Calculated properties

HgCdSSe [Pm, #6], gold atom occupying a cadmium lattice site (AuCd) (site 1 of 2), 1 out of 8 | r²SCAN+rVV10 | energy of substitution 2.47 eV
Al3CuCo2 [P4/mmm, #123] | r2SCAN | cell length a 2.822 Å | lattice parameter c 8.878 Å | mass per unit volume 6.160 g/cm^3 | average nearest-neighbor distance ⟨dNN⟩ 2.463 Å | minimum distance between any two atoms 2.441 Å
PrSF [P4/nmm, #129], oxygen atom occupying a fluorine lattice site (OF), 12.5% O substitution | PBEsol | net spin magnetic moment per cell 15 μ_B | highest spin moment of any atom 1.848 μ_B
Cu2LaMg6 [P4/mmm, #123], neutral magnesium on the lanthanum site (MgLa), 72-atom simulation cell, with respect to the elemental phases | r2SCAN | E_f 1.46 eV